{"compound": "LiAg2Br3", "space_group": "Cmmm", "method": "PET-OMat-S (machine-learned potential)", "remark": "without LO-TO splitting", "highest Γ-point phonon frequency [cm^-1]": 164}